Computed values

formula; symmetry; method; result
MoNi2Pt6; C2/m; r2SCAN meta-GGA; "distance between the nearest molybdenum and platinum atoms 2.65 Å; distance between the nearest nickel and platinum atoms 2.65 Å; first-neighbor distance r(Pt–Pt) 2.68 Å"
Ag5Sb4; I4/mmm; r2SCAN meta-GGA; distance between the nearest silver and antimony atoms 2.84 Å
Y2MnNi3As4; P-4m2; r2SCAN meta-GGA; "distance between the nearest nickel and arsenic atoms 2.33 Å; distance between the nearest manganese and arsenic atoms 2.48 Å; distance between the nearest yttrium and arsenic atoms 3.11 Å"
La3Ga4Si2; C2/m; r2SCAN meta-GGA; "distance between the nearest gallium and silicon atoms 2.42 Å; distance between the nearest lanthanum and gallium atoms 3.26 Å"
KMo2P3O14; P21; r2SCAN meta-GGA; "distance between the nearest phosphorus and oxygen atoms 1.49 Å; distance between the nearest molybdenum and oxygen atoms 1.69 Å; distance between the nearest potassium and oxygen atoms 2.67 Å"
LaPt2In; Amm2; r2SCAN meta-GGA; "first-neighbor distance r(Pt–Pt) 2.78 Å; distance between the nearest lanthanum and platinum atoms 2.80 Å; distance between the nearest platinum and indium atoms 2.82 Å"
RaSr2Te3; P-3m1; r2SCAN+rVV10; "distance between the nearest strontium and tellurium atoms 3.36 Å; distance between the nearest radium and tellurium atoms 3.55 Å"
Mg3Zn2Ga2; Immm; r2SCAN meta-GGA; "first-neighbor distance r(Zn–Zn) 2.42 Å; distance between the nearest zinc and gallium atoms 2.52 Å; distance between the nearest magnesium and gallium atoms 2.80 Å; distance between the nearest magnesium and zinc atoms 2.86 Å"
CsK3Sb2O5; Cm; r2SCAN meta-GGA; "distance between the nearest antimony and oxygen atoms 1.91 Å; distance between the nearest potassium and oxygen atoms 2.62 Å; distance between the nearest cesium and oxygen atoms 3.02 Å"
Zr4AlGeC2; P-6m2; r2SCAN meta-GGA; "distance between the nearest zirconium and carbon atoms 2.30 Å; distance between the nearest zirconium and germanium atoms 2.91 Å; distance between the nearest zirconium and aluminum atoms 3.04 Å"
C14H26Cl8Cu2N4O2; P-1; r2SCAN+rVV10; distance between the nearest copper and chlorine atoms 2.26 Å
Ti4VRh3; P4/mmm; r2SCAN meta-GGA; "distance between the nearest titanium and rhodium atoms 2.64 Å; distance between the nearest titanium and vanadium atoms 2.68 Å"
Ca2Pd5Ga2Al; P4/mbm; r2SCAN meta-GGA; "distance between the nearest palladium and gallium atoms 2.49 Å; distance between the nearest palladium and aluminum atoms 2.67 Å; distance between the nearest calcium and gallium atoms 2.86 Å"
Ba2CaCr2F14; P2/c; r2SCAN+U; "distance between the nearest chromium and fluorine atoms 1.73 Å; distance between the nearest calcium and fluorine atoms 2.13 Å; distance between the nearest barium and fluorine atoms 2.38 Å"
RaPbF6; R-3; r2SCAN meta-GGA; "distance between the nearest lead and fluorine atoms 2.08 Å; distance between the nearest radium and fluorine atoms 2.87 Å"
Ba3EuTa2O9; P-3m1; r2SCAN meta-GGA; "distance between the nearest tantalum and oxygen atoms 1.92 Å; distance between the nearest europium and oxygen atoms 2.34 Å; distance between the nearest barium and oxygen atoms 2.93 Å"
SrNi2RhGa4; R-3m; r2SCAN meta-GGA; "distance between the nearest nickel and gallium atoms 2.44 Å; distance between the nearest rhodium and gallium atoms 2.56 Å; distance between the nearest strontium and gallium atoms 3.20 Å"
CH3NH3SnI3; Pm; r2SCAN+rVV10; "distance between the nearest nitrogen and hydrogen atoms 1.02 Å; distance between the nearest hydrogen and carbon atoms 1.09 Å; distance between the nearest hydrogen and iodine atoms 2.71 Å; distance between the nearest tin and iodine atoms 2.96 Å"
Sr3RhTiO7; I4mm; r2SCAN meta-GGA; "distance between the nearest rhodium and oxygen atoms 1.95 Å; distance between the nearest titanium and oxygen atoms 1.95 Å; distance between the nearest strontium and oxygen atoms 2.43 Å"
CsRbCdSn; P21/m; r2SCAN meta-GGA; "distance between the nearest cadmium and tin atoms 2.77 Å; distance between the nearest rubidium and tin atoms 3.91 Å; distance between the nearest cesium and rubidium atoms 3.98 Å"
BaPd2AuP; P4/nmm; r2SCAN meta-GGA; "distance between the nearest palladium and phosphorus atoms 2.44 Å; distance between the nearest gold and phosphorus atoms 2.47 Å; distance between the nearest barium and gold atoms 3.22 Å"
Ca2Pd2Sn; Immm; r2SCAN meta-GGA; "distance between the nearest palladium and tin atoms 2.70 Å; distance between the nearest calcium and palladium atoms 3.05 Å"
NaRhF6; C2/m; r2SCAN meta-GGA; "distance between the nearest rhodium and fluorine atoms 1.86 Å; distance between the nearest sodium and fluorine atoms 2.28 Å"
Rb2UPo3; C2/m; r2SCAN+rVV10; "distance between the nearest uranium and polonium atoms 3.18 Å; distance between the nearest rubidium and polonium atoms 3.54 Å"
Ca2Pd5Zn2Bi; P4/mbm; r2SCAN meta-GGA; "distance between the nearest palladium and zinc atoms 2.50 Å; distance between the nearest calcium and zinc atoms 2.86 Å; distance between the nearest palladium and bismuth atoms 2.92 Å"
MgRhZn6; P6/mmm; r2SCAN meta-GGA; "first-neighbor distance r(Zn–Zn) 2.50 Å; distance between the nearest magnesium and rhodium atoms 2.74 Å"
Pd6GaSn2; P-62m; r2SCAN meta-GGA; "distance between the nearest palladium and gallium atoms 2.50 Å; distance between the nearest palladium and tin atoms 2.66 Å"
Ti6Au2ON; Fm-3m; r2SCAN meta-GGA; "distance between the nearest titanium and nitrogen atoms 2.04 Å; distance between the nearest titanium and oxygen atoms 2.08 Å; distance between the nearest titanium and gold atoms 2.91 Å"
Sc2Rh5GaB2; P4/mbm; r2SCAN meta-GGA; "distance between the nearest rhodium and boron atoms 2.18 Å; distance between the nearest rhodium and gallium atoms 2.60 Å; distance between the nearest scandium and boron atoms 2.63 Å"
Mg3Zr4; I4/mmm; r2SCAN meta-GGA; "first-neighbor distance r(Mg–Mg) 3.08 Å; first-neighbor distance r(Zr–Zr) 3.08 Å"
Sr6Y2Ga4O15; C2; r2SCAN meta-GGA; "distance between the nearest gallium and oxygen atoms 1.81 Å; distance between the nearest yttrium and oxygen atoms 2.20 Å; distance between the nearest strontium and oxygen atoms 2.37 Å"
Li5PuSe4; Immm; r2SCAN meta-GGA; "distance between the nearest lithium and selenium atoms 2.56 Å; distance between the nearest plutonium and selenium atoms 2.89 Å"